Computed values

When a titanium interstitial defect (Ti_i) in cubic Sc2O3 is calculated with r2SCAN, the shortest Ti–O separation, defect charge +3 is 1.99 Å, the shortest Ti–O separation, defect charge +2 is 2.10 Å, the shortest Ti–O separation, defect charge 0 is 2.14 Å, the shortest Ti–O separation, defect charge -1 is 2.17 Å and the shortest Ti–O separation, defect charge -2 is 2.18 Å.